{"formula": "gaseous Pt(O2CH)⁻", "case": "singlet, rearranged, anion of: (formato)platinum", "xc": "ωB97X-D3(BJ)", "Pt-O distance (min.) [Å]": 1.966}